Calculated properties

single Cu adatom on the Al_0.75Ge_0.25 top layer of Al(111) | r2SCAN+rVV10 (remark: the added element's arrangement is assumed) | d_min(adatom–Al) at the saddle point of the lowest-energy hopping path: 2.34 Å | hTS of the easiest hop (zero at the clean surface's outermost atom): 1.57 Å | adatom local spin magnetic moment, magnitude, by Hirshfeld analysis at the saddle of the minimum-barrier hop: 0.00 μ_B